Compound & Space group & System & Theory & N(E) within ~0.4 eV of E$_{F}$ [states/eV per atom] \\
\hline
ScHfMo$_{4}$ & F-43m & neutral antisite hafnium on the scandium sublattice, 24-atom cell & r²SCAN-L & 0.761 \\